r²SCAN+rVV10 run on a free-standing (11-20) film of 4 cation layers cut from hexagonal (P-3m1) La2O3, indexed on a 3.9 × 3.9 × 6.1 Å cell, bare (remark: not checked against measurements) finished: cation-plane spacing d(1–2), numbered from the outermost plane, mean of top and bottom = 1.832 Å, cation-plane spacing d(2–3), numbered from the outermost plane, mean of top and bottom = 2.077 Å
r²SCAN+rVV10 run on a free-standing (111) film of 2 cation layers cut from polar orthorhombic (Pca21) Hf0.5Zr0.5O2, polar axis c, Hf and Zr in alternate planes, 1×2 cell, with 1 × (O²⁻ added on the positive face and O²⁻ taken off on the negative face) per 91 Å² cell (remark: not checked against measurements; it may have no barrier to the lower form; only metastable) finished: interplanar spacing of cation planes 1 and 2, indexed from the surface the polarization points toward = 2.958 Å
r²SCAN+rVV10 run on m-HfO2 (011) slab in vacuum (P21/c, 8 cation layers), after adsorption of 1 NH3 per 37 Å² on each of the two surfaces (remark: not checked against measurements) finished: cation-plane spacing d(1–2), numbered from the outermost plane, mean of top and bottom = 1.397 Å, cation-plane spacing d(2–3), numbered from the outermost plane, mean of top and bottom = 2.200 Å, cation-plane spacing d(3–4), numbered from the outermost plane, mean of top and bottom = 1.503 Å, cation-plane spacing d(4–5), numbered from the outermost plane, mean of top and bottom = 2.159 Å
r²SCAN+rVV10 run on β-Ga2O3 film (C2/m phase, (100) orientation, free-standing, 6 cation layers), indexed using lattice parameters 12.2, 3.0 and 5.8 Å, 2×1 simulation cell, 1 H2O per 35 Å² added to each of the two surfaces (remark: not checked against measurements) finished: cation-plane spacing d(1–2), numbered from the outermost plane, mean of top and bottom = 2.971 Å, cation-plane spacing d(2–3), numbered from the outermost plane, mean of top and bottom = 2.952 Å, cation-plane spacing d(3–4), numbered from the outermost plane, mean of top and bottom = 2.971 Å
r²SCAN+rVV10 run on freestanding (011)-oriented ZrO2 thin film 8 cation layers thick, cut from the ferroelectric orthorhombic Pca2_1 phase, polar c axis, -3% in-plane biaxial strain, 1 OH⁻ on the P+ face and 1 H⁺ on the P− face per 36 Å² (remark: not checked against measurements; it may have no barrier to the lower form; only metastable) finished: interplanar spacing of cation planes 1 and 2, indexed from the surface the polarization points toward = 1.477 Å, interplanar spacing of cation planes 2 and 3, indexed from the surface the polarization points toward = 2.011 Å, interplanar spacing of cation planes 3 and 4, indexed from the surface the polarization points toward = 1.800 Å, interplanar spacing of cation planes 4 and 5, indexed from the surface the polarization points toward = 1.904 Å, interplanar spacing of cation planes 5 and 6, indexed from the surface the polarization points toward = 1.835 Å, interplanar spacing of cation planes 6 and 7, indexed from the surface the polarization points toward = 2.102 Å
r²SCAN+rVV10 run on free-standing TiO2(101) thin film (rutile, P42/mnm, 6 cation layers), 2×1 slab, coverage of 2 HF per 50 Å² on each face (remark: not checked against measurements) finished: cation-plane spacing d(1–2), numbered from the outermost plane, mean of top and bottom = 2.448 Å, cation-plane spacing d(2–3), numbered from the outermost plane, mean of top and bottom = 2.526 Å, cation-plane spacing d(3–4), numbered from the outermost plane, mean of top and bottom = 2.447 Å
r²SCAN+rVV10 run on a free-standing (110) film of 5 cation layers cut from α-PbO2-type (Pbcn) SnO2, indexed on a 4.7 × 5.7 × 5.2 Å cell, bare (remark: not checked against measurements) finished: cation-plane spacing d(1–2), numbered from the outermost plane, mean of top and bottom = 3.627 Å, cation-plane spacing d(2–3), numbered from the outermost plane, mean of top and bottom = 3.635 Å
r²SCAN+rVV10 run on a free-standing (001) film of 6 cation layers cut from θ (C2/m) Al2O3, indexed on a 11.8 × 2.9 × 5.6 Å cell, 2×1 cell, with 1 × (3 O replaced by 2 N) on each face per 34 Å² cell (remark: not checked against measurements) finished: cation-plane spacing d(1–2), numbered from the outermost plane, mean of top and bottom = 2.436 Å, cation-plane spacing d(2–3), numbered from the outermost plane, mean of top and bottom = 2.835 Å, cation-plane spacing d(3–4), numbered from the outermost plane, mean of top and bottom = 2.605 Å
r²SCAN+rVV10 run on isolated AlN(0001) slab of 6 cation planes built from the P6_3mc wurtzite phase, (2×2) surface cell of 33 Å², F⁻ added to the positive face and H⁺ to the negative face, 2 of each (remark: not checked against measurements) finished: interplanar spacing of cation planes 1 and 2, indexed from the surface the polarization points toward = 2.350 Å, interplanar spacing of cation planes 2 and 3, indexed from the surface the polarization points toward = 2.436 Å, interplanar spacing of cation planes 3 and 4, indexed from the surface the polarization points toward = 2.430 Å, interplanar spacing of cation planes 4 and 5, indexed from the surface the polarization points toward = 2.435 Å, interplanar spacing of cation planes 5 and 6, indexed from the surface the polarization points toward = 2.412 Å
r²SCAN+rVV10 run on isolated GaN(11-20) slab of 10 cation planes built from the P6_3mc wurtzite phase, after adsorption of 3 HF per 29 Å² on each of the two surfaces (remark: not checked against measurements; some molecules are loosely bound and turn easily; sensitive to the arrangement of H) finished: out-of-plane distance between metal-ion layers 1 and 2, numbered from the termination with the higher vacuum level = 1.610 Å, out-of-plane distance between metal-ion layers 2 and 3, numbered from the termination with the higher vacuum level = 1.588 Å, out-of-plane distance between metal-ion layers 3 and 4, numbered from the termination with the higher vacuum level = 1.591 Å, out-of-plane distance between metal-ion layers 4 and 5, numbered from the termination with the higher vacuum level = 1.586 Å, out-of-plane distance between metal-ion layers 5 and 6, numbered from the termination with the higher vacuum level = 1.602 Å, out-of-plane distance between metal-ion layers 6 and 7, numbered from the termination with the higher vacuum level = 1.567 Å
r²SCAN+rVV10 run on isolated ZnO(10-10) slab of 6 cation planes built from the P6_3mc wurtzite phase, 2×1 cell, with 1 × (3 O replaced by 2 N) on each face per 34 Å² cell (remark: not checked against measurements) finished: cation-plane spacing d(1–2), numbered from the outermost plane, mean of top and bottom = 2.628 Å, cation-plane spacing d(2–3), numbered from the outermost plane, mean of top and bottom = 2.821 Å, cation-plane spacing d(3–4), numbered from the outermost plane, mean of top and bottom = 2.803 Å